Computed values

- ZrNiSi4 (space group No. 166): PET-OMat-S (machine-learned potential) C44 75.47 GPa
- Au2BiGaO4 (space group No. 164): MACE-MPA-0 (machine-learned potential) C44 22.93 GPa, isotropic Poisson ratio (VRH) 0.409, longitudinal sound velocity vl (polycrystalline) 3.514 km/s, transverse acoustic velocity vT in polycrystalline form 1.378 km/s, θD from the mean sound velocity 186.5 K
- ordered AgIn0.5Ga0.5O2 (space group No. 187): MACE-MPA-0 (machine-learned potential) C44 17.89 GPa
- CaZnFe4O8 (space group No. 160): rigid-ion Morse (force field) C44 51.42 GPa, isotropic Poisson ratio (VRH) 0.344, longitudinal sound velocity vl (polycrystalline) 7.304 km/s, transverse acoustic velocity vT in polycrystalline form 3.561 km/s, θD from the mean sound velocity 537.2 K
- W3AgS3 (space group P63/m): GFN1-xTB (tight binding) C44 16.01 GPa, isotropic Poisson ratio (VRH) 0.376, longitudinal sound velocity vl (polycrystalline) 3.659 km/s, transverse acoustic velocity vT in polycrystalline form 1.632 km/s, θD from the mean sound velocity 213.4 K
- Hg4Se3Te (space group P3m1): SevenNet-0 (machine-learned potential) C44 7.43 GPa, isotropic Poisson ratio (VRH) 0.411, longitudinal sound velocity vl (polycrystalline) 2.560 km/s, transverse acoustic velocity vT in polycrystalline form 0.997 km/s, θD from the mean sound velocity 105.6 K
- Hg2ZnSTe2 (space group No. 156): Stillinger-Weber (force field) C44 16.89 GPa, isotropic Poisson ratio (VRH) 0.372, longitudinal sound velocity vl (polycrystalline) 3.125 km/s, transverse acoustic velocity vT in polycrystalline form 1.411 km/s, θD from the mean sound velocity 155.8 K
- ordered AlTe0.25Se0.375S0.375 (space group No. 156): PET-MAD-S 1.6+D3(BJ) (machine-learned potential) C44 5.30 GPa, isotropic Poisson ratio (VRH) 0.297
- Hg2ZnSe3 (space group No. 119): PET-OMat-S+D3(BJ) (machine-learned potential) C44 24.74 GPa, isotropic Poisson ratio (VRH) 0.355, longitudinal sound velocity vl (polycrystalline) 3.211 km/s, transverse acoustic velocity vT in polycrystalline form 1.522 km/s, θD from the mean sound velocity 169.7 K
- ZrSn2S4Se2 (space group No. 156): PET-OMat-S+D3(BJ) (machine-learned potential) C44 11.04 GPa, isotropic Poisson ratio (VRH) 0.259
- CrAl2B6 (space group No. 166): MACE-MPA-0 (machine-learned potential) C44 66.46 GPa, isotropic Poisson ratio (VRH) 0.325, longitudinal sound velocity vl (polycrystalline) 10.44 km/s, transverse acoustic velocity vT in polycrystalline form 5.309 km/s, θD from the mean sound velocity 882.4 K
- CoRh (space group No. 187): SevenNet-0 (machine-learned potential) C44 50.52 GPa, isotropic Poisson ratio (VRH) 0.317, longitudinal sound velocity vl (polycrystalline) 4.487 km/s, transverse acoustic velocity vT in polycrystalline form 2.322 km/s, θD from the mean sound velocity 332.6 K
- HfZrTiN3 (space group No. 107): SevenNet-l3i5 (machine-learned potential) C44 99.67 GPa, isotropic Poisson ratio (VRH) 0.289, longitudinal sound velocity vl (polycrystalline) 6.872 km/s, transverse acoustic velocity vT in polycrystalline form 3.744 km/s, θD from the mean sound velocity 553.8 K
- ordered ZnSn0.5Ge0.5O3 (space group No. 146): SevenNet-0 (machine-learned potential) C44 13.51 GPa, isotropic Poisson ratio (VRH) 0.405, longitudinal sound velocity vl (polycrystalline) 5.445 km/s, transverse acoustic velocity vT in polycrystalline form 2.174 km/s, θD from the mean sound velocity 328.4 K
- GaAl2As2Sb (space group P3m1): PET-OMAD-S (machine-learned potential) C44 28.84 GPa, isotropic Poisson ratio (VRH) 0.269, empirical Vickers hardness estimate 4.858 GPa, longitudinal sound velocity vl (polycrystalline) 4.809 km/s, transverse acoustic velocity vT in polycrystalline form 2.705 km/s, θD from the mean sound velocity 306.9 K
- Sr2HfRuO6 (space group No. 123): SevenNet-0 (machine-learned potential) C44 59.16 GPa, isotropic Poisson ratio (VRH) 0.305, longitudinal sound velocity vl (polycrystalline) 6.074 km/s, transverse acoustic velocity vT in polycrystalline form 3.219 km/s, θD from the mean sound velocity 450.6 K